Simulation summary

V2AlO4 (space group I41/amd), neutral Al-on-V antisite, 28-atom cell, from the pure elements; PBEsol (remark: doubtful: it includes the strain energy of another functional's geometry); defect formation energy: -1.26 eV
TaMoN2 (space group P-3m1, No. 164), neutral N monovacancy (VN), 36-atom cell, μ_i = μ_i(pure element); PET-OMat-S (machine-learned potential); defect formation energy: 2.42 eV
HfO2 (space group Pca21), neutral O vacancy (3-fold site), 24-atom cell, Hf-rich; PET-OMAD-S (machine-learned potential); defect formation energy: 1.77 eV
Mo2S3Se (space group P3m1), neutral S interstitial, 24-atom cell, from the pure elements; PBEsol (remark: doubtful: it includes the strain energy of another functional's geometry); defect formation energy: 2.60 eV
In3AlP4 (space group Pmm2, No. 25), neutral Al-on-In antisite defect (AlIn) (site 1 of 2), 32-atom cell, μ_i = μ_i(pure element); PET-OMat-S+D3(BJ) (machine-learned potential); defect formation energy: -0.73 eV
In5GaN6 (space group P3m1, No. 156), neutral Ga self-interstitial (Ga_i), 36-atom cell, μ_i = μ_i(pure element); vdW-DF-C09 (remark: doubtful: it includes the strain energy of another functional's geometry); defect formation energy: 3.65 eV
MoSi2-type Hf2Cu (space group I4/mmm, No. 139), neutral O in an interstitial position (O_i), 27-atom cell, Cu-rich growth conditions; LDA; defect formation energy: -4.90 eV
In3P2As (space group I-4m2, No. 119), neutral As-on-In antisite defect (AsIn) (next to 4 P), 30-atom cell, μ_i = μ_i(pure element); PBE (remark: doubtful); defect formation energy: 1.63 eV
W2SSe3 (space group P-6m2, No. 187), neutral Se-on-S antisite defect (SeS), 36-atom cell, μ_i = μ_i(pure element); LDA (remark: doubtful: it includes the strain energy of another functional's geometry); defect formation energy: 0.81 eV
AgAu7 (space group Fm-3m), neutral Au vacancy (next to 12 Au), 32-atom cell, Ag-rich; r2SCAN+D3(BJ) (remark: doubtful: it includes the strain energy of another functional's geometry); defect formation energy: 0.79 eV
TiCuAl (space group P3m1, No. 156), neutral Cu-on-Ti antisite defect (CuTi), 27-atom cell, μ_i = μ_i(pure element); PBEsol (remark: doubtful: it includes the strain energy of another functional's geometry); defect formation energy: 0.24 eV
LaRu4P12 (space group Im-3, No. 204), neutral Xe in an interstitial position (Xe_i), 34-atom cell, μ_i = μ_i(pure element); PBEsol; defect formation energy: 10.59 eV
In6PAs5 (space group C222), neutral As vacancy (site 3 of 3), 24-atom cell, from the pure elements; PBE+D3 (remark: doubtful: it includes the strain energy of another functional's geometry); defect formation energy: 1.77 eV
Sc2AlGaN4 (space group P4/mmm, No. 123), neutral Al-on-Ga antisite defect (AlGa), 32-atom cell, μ_i = μ_i(pure element); PBE; defect formation energy: -2.04 eV
Mg3Cu3As4 (space group P-43m), neutral Mg vacancy, 40-atom cell, from the pure elements; PET-MAD-S 1.6 (machine-learned potential); defect formation energy: 1.96 eV
InGaAs2 (space group P3m1), neutral Ga-on-As antisite (next to 1 Ga and 3 In), 32-atom cell, from the pure elements; PBEsol (remark: doubtful); defect formation energy: 1.37 eV
Bi2Sb2Te5Se (space group P1, No. 1), neutral Sb monovacancy (VSb) (site 2 of 2), 30-atom cell, μ_i = μ_i(pure element); PBEsol (remark: doubtful: it includes the strain energy of another functional's geometry); defect formation energy: 2.21 eV
WMoS4 (space group P-6m2, No. 187), neutral Mo self-interstitial (Mo_i), referenced to the elemental phases, 24 atoms per supercell, biaxial ε_∥ = -3% in (0001); PBE+D3(BJ); defect formation energy: 2.60 eV
PbSn3O8 (space group Cmmm), neutral O vacancy (site 1 of 3), 24-atom cell, from the pure elements; PBEsol; defect formation energy: 2.76 eV
TaMoSe4 (space group P-6m2, No. 187), neutral Mo monovacancy (VMo), referenced to the elemental phases, 24 atoms per supercell, biaxial ε_∥ = -0.75% in (0001); optB88-vdW (remark: doubtful: it includes the strain energy of another functional's geometry); defect formation energy: 4.78 eV
Cd3Se2Te (space group P3m1, No. 156), neutral Cd monovacancy (VCd) (site 4 of 6), 36-atom cell, μ_i = μ_i(pure element); MACE-MPA-0 (machine-learned potential); defect formation energy: 2.15 eV
1T-SnS2, neutral S self-interstitial (S_i), 27-atom supercell at +1% equibiaxial strain parallel to (0001), Sn-rich growth conditions; PBE+D3(BJ); defect formation energy: 2.18 eV
Cd3ZnS4 (space group P3m1, No. 156), neutral Zn self-interstitial (Zn_i), 32-atom supercell, -2.4% in-plane biaxial strain, (0001)-oriented in the ordered crystal's frame, pure-element reservoirs; PET-OMat-S+D3(BJ) (machine-learned potential); defect formation energy: 2.30 eV
TaAsO5 (space group Pnma), neutral O vacancy (site 1 of 4), 28-atom cell, from the pure elements; SevenNet-0 (machine-learned potential); defect formation energy: 2.35 eV
Cu2O (space group Pn-3m), neutral H interstitial, 24-atom cell, O-rich; PBE (remark: doubtful: it includes the strain energy of another functional's geometry); defect formation energy: 0.97 eV
In2GaPAs2 (space group P-4m2, No. 115), neutral O in an interstitial position (O_i), 24-atom cell, μ_i = μ_i(pure element); LAK (remark: doubtful: it includes the strain energy of another functional's geometry); defect formation energy: -1.66 eV
Ti2C (space group Fd-3m), neutral Ti interstitial, 24-atom cell, C-rich; MACE-MPA-0 (machine-learned potential); defect formation energy: 5.87 eV
Si2GeO6 (space group C2), neutral Ge vacancy, 36-atom cell, from the pure elements; PBEsol; defect formation energy: 12.93 eV
PtNiSi2 (space group Pm, No. 6), neutral Ni monovacancy (VNi) (site 2 of 3), 24-atom cell, μ_i = μ_i(pure element); MACE-MPA-0 (machine-learned potential); defect formation energy: 1.47 eV
Nb2AsP (space group Imm2, No. 44), neutral Cu in an interstitial position (Cu_i), 36-atom cell, μ_i = μ_i(pure element); r2SCAN; defect formation energy: 1.70 eV
WMo3N4 (space group P-3m1, No. 164), neutral C in an interstitial position (C_i), 32-atom cell, μ_i = μ_i(pure element); PBEsol; defect formation energy: 4.51 eV
rock-salt KI, neutral K monovacancy (VK), 32-atom cell, K-rich growth conditions; SevenNet-0 (machine-learned potential); defect formation energy: 2.29 eV